Calculated properties

YNi2Al3 in P6/mmm, (10-10) surface, ending in half a plane of Al over Ni
functional: DFT-r2SCAN
surface energy γ: 1.77 J m-2